DFT results

crystal  symmetry  functional  volume [Å³ per atom]
Al2AgNi  R3m, No. 160  vdW-DF2  16